[DFT-PBEsol] orthorhombic Ta3Ti3WIr5 (space group Cmm2, No. 35), under 10 GPa: calculated band gap = 0.0 eV
[r2SCAN-L] monoclinic Cs4HClBr2 (space group P2/m, No. 10): calculated band gap = 3.6 eV
[HSE06+D3(BJ)] trigonal TiWS3Se (space group P3m1, No. 156), at the lattice parameters of NbWS3Se: calculated band gap = 0.0 eV
[MVS] RhCo3 (space group P-6m2), on the lattice of FeCo3: calculated band gap = 0.0 eV
[OFR2] rhombohedral NiAg2Cu4 (space group R3m, No. 160): calculated band gap = 0.0 eV
[hybrid DFT (HSE06)] trigonal Zn3Se2Te (space group P3m1, No. 156): calculated band gap = 1.5 eV
[DFT (r2SCAN)] tetragonal Ni5AuIn2 (space group I4/mmm, No. 139): calculated band gap = 0.0 eV
[AM05] orthorhombic PbZn2O3 (space group Immm, No. 71): calculated band gap = 1.6 eV